Simulation summary

| Compound | Space group | Method | Formation energy per atom [eV/atom] |
|---|---|---|---|
| SrInN | P4/nmm | r2SCAN | -0.6 |
| Ti3RhCo2 | No. 123 | PET-OMat-S (machine-learned potential) | -0.5 |